Task: estimate the r2SCAN result for the (110) face of cubic RaO (#225) (4.0 Å film).
Answer: electron affinity χ 1.02 eV

Q: What does HSE06 give for the (11-20) face of rhombohedral CdGaAsS (#160) (4.0 Å film)?
A: The electron affinity χ is 3.19 eV.

Q: What does HISS+SOC give for the (11-20) surface of CdZn2Se2Te (P3m1) (4.2 Å film)?
A: The electron affinity χ is 3.10 eV.

Q: What does r2SCAN give for the (11-20) face of trigonal NaAg2TlSe2 (#164) (8.9 Å film)?
A: The electron affinity χ is 3.56 eV.

Q: What does HISS give for the (100) face of tetragonal CsCdAs (#129) (13.8 Å film)?
A: The electron affinity χ is 2.19 eV.

Q: What does TASK give for a sheet of SnTeS4 (Pmn21) (4 layers)?
A: The electron affinity χ is 4.82 eV.

Q: What does TASK give for scandium-site lead in a sheet of Sc2Se3 (1 in 14) (remark: doubtful)?
A: The electron affinity χ is 6.19 eV.

Q: What does HSE06 give for the (010) face of monoclinic Rb2In2As2O (#12) (4.3 Å film)?
A: The electron affinity χ is 1.64 eV.